Computed values

| formula | space group | system | theory | result |
|---|---|---|---|---|
| SnMoSe4 | - | nanosheet | DFT (LDA) | electronic DOS in a window of about ±0.2 eV centered on the Fermi energy 0.354 states/eV per atom |
| Ni5Zn4Ga | P4/m | -2.4% uniaxial strain along [001] | DFT-PBE | average transverse strain 0.998 % |